Computed values

CsNaPbF6 in P312
functional: PBEsol+D3
atomic volume: 20.9 Å3/atom

MgYAlGe2 in P3m1, #156
functional: PBEsol
remark: without LO-TO splitting
highest Γ-point phonon frequency: 299 cm⁻¹